Computed values

At the r2SCAN+rVV10 level, the reaction Si-CH3 + CH3OH → Si-OCH3 + CH4 of one molecule with one Si-CH3 bond in Si30C10O55H30 model of organosilicate glass (SiCOH) with a methyl-to-silicon ratio of 1:3 (at one 1.83 Å bond picked as typical, with the attacked Si bonded to O at 1.61, O at 1.62, O at 1.64 and C at 1.83 Å, and the leaving C to 3 H and 1 Si at angles of 110°, 111° and 112° to the bond, with the molecule beside it, before it reacts) (remark: the glass is a bond-switching model) shows a Bader charge of the attacked Si of 3.16 e, a Bader charge of the leaving C of -0.70 e, a Bader charge of the molecule's O of -1.21 e and a Bader charge of the transferred H of 0.64 e. According to harmonic transition-state theory on RPBE//rev-vdW-DF2, the reaction CHCHC(C)CHCH* → CHCHCCHCH* + C* on Si-terminated HfSi(210) (axes b < c < a) (remark: the surface itself rearranges) has a log10 of the forward rate constant in s⁻¹ (200 °C) of 3.6, a log10 of the forward rate constant in s⁻¹ (300 °C) of 5.3, a log10 of the forward rate constant in s⁻¹ (400 °C) of 6.5 and a log10 of the backward rate constant in s⁻¹ (300 °C, per site at unit coverages) of 7.7. At the r2SCAN+rVV10 level, the reaction Zn-O + HBr → Zn-Br + H-O of one molecule with one Zn-O bond in amorphous InGaZnO4 (at one 1.97 Å bond picked as typical, with the attacked Zn bonded to 4 O, and the leaving O to 1 Zn, 1 Ga and 2 In at angles of 104°, 106° and 112° to the bond, in the product) (remark: a learned potential made the glass; other bonds change too; the molecule falls apart with no barrier) shows a distance from the attacked Zn to the leaving O of 3.50 Å, a distance from the attacked Zn to the molecule's Br of 2.70 Å, a distance from the molecule's Br to the transferred H of 2.71 Å and a distance from the leaving O to the transferred H of 1.00 Å. At the r2SCAN on HSE06 geometries level, As on Si's site next to S on O's site in alpha-quartz SiO2 [P3221] (charge 0, spin 1/2, about C1 symmetry, nucleus: O with 2 Si at 1.61 Å, 6.27 Å from the atom with the most spin) (remark: in a test radical the isotropic part was over 25% off the all-electron value) shows an isotropic ¹⁷O hyperfine coupling a of -6.27 MHz and an axial ¹⁷O hyperfine coupling b (A∥ = a + 2b) of -1.82 MHz. At the rev-vdW-DF2 level, RuF5* → RuF4* + F* on Ru/Si-terminated RuSi(110) (CsCl-type) with 14.4 Si per nm² already adsorbed (0.97 nm² cell) (remark: this method missed its lab check on clean surfaces' barriers; an adsorbed state may be short-lived; it may split as it lands; no saddle was found on the path; further bonds break past the saddle) shows an energy of the proposed path's top above the adsorbed reactant of 0.00 eV. According to HSE06-D3(BJ)//r2SCAN+rVV10, the reaction ZnEt2 → ZnEt* + Et* (dissociative adsorption) on bare Cu2O(111) (1.24 nm² cell) (remark: not checked against measurements; the reference surface relaxed to a lower form) has a reaction energy (from the separated reactants to the product) of -1.80 eV and a reaction energy (from the separated reactants to the product, at the best site found) of -1.73 eV. According to r2SCAN+rVV10, the band of the umbrella of CH3 bonded to Si (3 modes per cell) at the reacting site after the step SiMe3Cl → SiMe3* + Cl* on Al2O3(0001) (α phase, bare surface) (1.4 nm² cell) (remark: such values missed their lab check in r2SCAN+rVV10; other bonds also changed, which the equation doesn't show; the product may have lower forms) has a harmonic wavenumber (intensity-weighted mean) of 1262 cm-1 and a harmonic wavenumber with D in place of H of 1000 cm-1. At the G0W0@ωB97X-D3(BJ)//ωB97X-D3(BJ) level, gaseous Sb(CF3) (name: (trifluoromethyl)antimony) (remark: not checked against measurements) shows a binding energy of occupied level 7 (counted from the highest, with levels of like energy grouped) of 16.6 eV, a binding energy of occupied level 8 (counted from the highest, with levels of like energy grouped) of 17.0 eV, a binding energy of occupied level 9 (counted from the highest, with levels of like energy grouped) of 19.6 eV, a binding energy of occupied level 10 (counted from the highest, with levels of like energy grouped) of 19.8 eV, a binding energy of occupied level 11 (counted from the highest, with levels of like energy grouped) of 19.9 eV and a binding energy of occupied level 12 (counted from the highest, with levels of like energy grouped) of 23.2 eV. According to r2SCAN, an O atom (bonded to 3 Ga; 3.50 Å from the defect) at interstitial H (charge +1; as a hydroxyl; nearest metals Ga at 2.4 Å, Ga at 2.8 Å, Ga at 2.8 Å, Zn at 2.8 Å and Ga at 2.9 Å) in amorphous 1:2:1 indium-gallium-zinc oxide (remark: such values missed their lab check; a learned potential made the glass; includes a lasting rearrangement of the glass) has a quadrupole coupling C_Q of ¹⁷O of 4.62 MHz and a field-gradient asymmetry η of 0.58. At the HSE06 level, Sn on P's site in Ga3AlP4 [P-43m] (an ordered alloy) (remark: not checked against measurements) shows a highest stable charge of 1 e and a lowest stable charge of -1 e. At the r2SCAN+rVV10 level, the reaction O-Ti(OiPr)3* + H2O → O-Ti(OH)(OiPr)2* + iPrOH (co-reactant's ligand exchange; following O-H* + Ti(OiPr)4 → O-Ti(OiPr)3* + iPrOH; the grafted Ti is bonded to two O and one OH of the surface) on amorphous Ta2O5 with 4.7 OH per nm² (1.27 nm² cell) (remark: one patch of a glass that a learned potential made) shows a Ti-O distance at the transition state (a bond that the reaction forms) of 1.92 Å, a H-O distance at the transition state (a bond that the reaction forms, shorter of two) of 0.99 Å, a H-O distance at the transition state (a bond that the reaction forms, longer of two) of 1.18 Å, a O-H distance at the transition state (a bond that the reaction breaks, shorter of two) of 1.23 Å, a O-H distance at the transition state (a bond that the reaction breaks, longer of two) of 1.77 Å and a Ti-O distance at the transition state (a bond that the reaction breaks) of 1.98 Å. According to r2SCAN-D4/SMD//B3LYP-D4, the formation of H2SO4 and Si(OH)3(OOH) from Si(OH)3(OS(O)2(OH)) and H2O2 in aqueous solution (undissociated molecules at 1 mol/L in pure water, no explicit solvent) (remark: checked against only a few measurements) has a Gibbs energy of reaction at 25 °C of 6.7 kJ/mol. At the r2SCAN level, a Ga atom (bonded to 4 O; 3.04 Å from the defect) at interstitial H (charge -1; as H on metal; nearest metals Zn at 1.6 Å, Zn at 1.7 Å, Ga at 2.5 Å, Zn at 2.5 Å and Ga at 3.0 Å) in amorphous 2:1:3 indium-gallium-zinc oxide (remark: such values missed their lab check; a learned potential made the glass; usually not the lowest form at this charge) shows a quadrupole coupling C_Q of ⁷¹Ga of 19.6 MHz and a field-gradient asymmetry η of 0.88. At the r2SCAN level, fcc Rh symmetric tilt Σ5 (210)/[001] GB with Pt solute (most stable site, one solute atom per 0.81 nm²) shows a shortest Pt-Rh distance from the solute of 2.78 Å, a Bader charge of the Pt solute of -0.35 e and a Voronoi volume of the Pt solute of 16.4 Å³. According to r2SCAN, a Zn atom (bonded to 4 O; 3.77 Å from the defect) at an O vacancy with one H 2.6 Å away (charge +1; as H on metal; the missing O was bonded to 1 In and 3 Zn; the metals nearest to the vacant site are Zn at 2.4 Å, Zn at 2.6 Å, Zn at 2.7 Å, In at 2.9 Å and Zn at 3.1 Å) in a-In-Zn-O (cation ratio In:Zn = 1:5) (remark: not checked against measurements; a learned potential made the glass; includes a lasting rearrangement of the glass; without the cell's charged background, about 0.2 eV higher per unit of positive charge; with the core hole its sign may differ) has an initial-state Zn 1s binding-energy shift (relative to its element's mean in the defect-free film) of 0.40 eV and an initial-state Zn 1s binding-energy shift (relative to the same atom without the defect) of 0.26 eV. According to r2SCAN, a Ga atom (with a share of the trapped electrons; neighbours O at 1.84, 1.91 and 1.94 Å; nearest metal Ga at 2.40 Å; 3.2 Å from the defect) at interstitial H (charge -1; as a hydroxyl; nearest metals Ga at 2.5 Å, Ga at 2.8 Å, Ga at 2.8 Å, Ga at 2.8 Å and Zn at 3.2 Å) in a-Ga-Zn-O (cation ratio Ga:Zn = 5:1) (remark: a learned potential made the glass; metals trap two of the electrons) has a gain of s electrons in the atom's sphere (relative to the same atom without the defect) of 0.10. According to HSE06 ΔSCF on r2SCAN geometries, a Zn atom (neighbours O at 1.95, 2.02 and 2.02 Å; H at 1.60 Å; nearest metal Zn at 2.77 Å; 1.6 Å from the defect) at an O vacancy holding one H (charge +1; as H on metal; the missing O was bonded to 1 In and 2 Zn; nearest metals Zn at 1.8 Å, Zn at 1.9 Å, In at 2.4 Å, In at 3.4 Å and Zn at 3.5 Å) in amorphous In-Zn oxide (In:Zn = 1:1) (remark: not checked against measurements; a learned potential made the glass; without the cell's charged background, about 0.2 eV higher per unit of positive charge) has a core-level Zn 2p binding-energy shift (relative to its element's mean in the defect-free film) of 0.44 eV. At the r2SCAN level, wurtzite-type ZnO with beryllium substituted on 25% of the cation sites ((0001) film at +3% biaxial strain, one quasi-random Zn36Be12O48 cell, uniform polarization reversal through the layered hexagonal structure) (remark: the same calculation in r2SCAN+rVV10 missed its lab check; real films switch at far lower fields) shows an intrinsic coercive field from the path's steepest slope (forward) of 22.0 MV/cm and an intrinsic coercive field from the path's steepest slope (backward) of 23.6 MV/cm. At the r2SCAN+rVV10 level, a free-standing (111) slab of polar orthorhombic (Pca21) ZrO2 with 6 cation layers (polar axis c, 1×2 cell, with 2 × (OH⁻ added on the positive face and H⁺ added on the negative face), doped with 1 Si for Zr per 92 Å² cell, dopants in the outermost cation layer at the polarization's positive face) (remark: not checked against measurements; includes a lasting rearrangement of the host; sensitive to the arrangement of H; the k-mesh can miss a band edge) shows an ionisation energy (polarization's positive face) of 6.37 eV, an ionisation energy (polarization's negative face) of 6.31 eV, an electron affinity (polarization's positive face) of 2.60 eV, an electron affinity (polarization's negative face) of 2.53 eV and a calculated band gap (counting any surface states) of 3.8 eV. According to ωB97M-V without VV10//ωB97X-D3(BJ), gaseous LaCl3(py) (name: trichloro(pyridine)lanthanum) has a dipole moment of 7.76 D. At the r2SCAN level, Bi on Te's site in alpha-TeO2 [P41212] (remark: this charge state isn't settled) shows a Bader charge of the Bi atom (defect charge +3) of 2.11 e. At the r2SCAN on PBEsol geometries level, randomly placed Mg atoms on Ir sites in Ir [Fm-3m] (2.9 per 100 lattice sites) shows a density of states at the Fermi level of 0.84 states/(eV atom). According to harmonic transition-state theory on RPBE//rev-vdW-DF2, the reaction CH3CH2I* → CH2CH2I* + H* on Mo(110) precovered with 8.9 Cl per nm² (1.12 nm² cell) (remark: the barrier may be too high, as the path starts above the reactants' lowest state; the layer rearranges into a higher form than its reference, and a lower one may exist) has a log10 of the reaction probability per collision from the gas (300 °C, if the layer doesn't block it) of -27.9. According to r2SCAN+rVV10 on rescaled rev-vdW-DF2 geometries, S ingress at the Si-terminated (10-12) face of NbSi2 (1.0 S atoms/nm², from its most stable site up to 2.15 Å deep to that 2.15 to 4.3 Å deep) (remark: not checked against measurements; a host atom moved far off its site; metastable, as a structure with a displaced host atom lies over 1 eV lower; the saddle leads to a state with a displaced host atom; not the effective barrier, as the route passes a lower minimum that would trap the atom) has an energy of the saddle point relative to the starting site (without zero-point energy) of 0.94 eV.